First-principles data

[hybrid DFT (HSE06)] Ge₂Sc₂Se₅ (P-3m1), fixed Ge₂Ga₂Se₅ cell: calculated lowest direct band-gap energy E_dir = 1.117 eV
[rSCAN] SnSe, 2D slab: conduction band minimum below the vacuum level = 3.3 eV